DFT results

Within r2SCAN, the (017) facet of Fe₅CoB₂ (space group Pmmm) is found to have a surface energy per unit area of 2.64 J/m2.
Within r2SCAN, the (320) facet of orthorhombic zinc silicon nitride (remark: may be polar) is found to have a surface energy per unit area of 2.36 J/m2.
Within PBEsol, the (112̄0) facet of Ti₅Pt₃ (space group P6₃/mcm) is found to have a surface energy per unit area of 2.23 J/m2.
The (10-14) surface of ScAlF6 (space group R-3) was studied in r2SCAN, where its surface energy per unit area equals 0.98 J/m2.
Within r2SCAN, the (210) surface of TaPtGa (space group F-43m) is found to have a surface energy per unit area of 2.42 J/m2.
Within r²SCAN+rVV10, the (211) facet of Cu₂BeSnTe₄ (space group I4̄) (remark: may be polar) is found to have a surface energy per unit area of 0.58 J/m2.
The (100) facet of MgAl₂SiP₄ (space group Pmc2₁) was studied in r²SCAN+rVV10, where its surface energy per unit area equals 1.03 J/m2.
Within r2SCAN, the (01-18) surface of BaNiO3 (space group R-3m) (no spin) is found to have a surface energy per unit area of 1.28 J/m2.
Within r2SCAN, the (112) facet of Mn₅Sn₇ (space group I4mm) is found to have a surface energy per unit area of 0.72 J/m2.
The (101̄1) facet of Al₇O₃N₅ (space group R3m) was studied in r2SCAN (remark: may be polar), where its surface energy per unit area equals 2.37 J/m2.
The (310) facet of Be₃TeS₂ (space group Cmc2₁) was studied in r²SCAN+rVV10, where its surface energy per unit area equals 0.63 J/m2.
The (10-3) surface of Mn2FeC (space group P21/c) was studied in r2SCAN, where its surface energy per unit area equals 1.84 J/m2.